First-principles data

We ran r2SCAN meta-GGA on Cs<sub>3</sub>(CO<sub>3</sub>)F (No. 167) and found that its ΔE<sub>f</sub> is -2.11 eV atom⁻¹.

We ran r2SCAN meta-GGA on Ba2Nb2O5 (P4/mmm) and found that its largest atomic magnetic moment is 0.65 μB, its net magnetization is 0.00 T, its magnitude of the spin polarization at the Fermi level is 0.0 % and its energy by which FM order is favored over the best competing order is -10.8 meV per magnetic atom.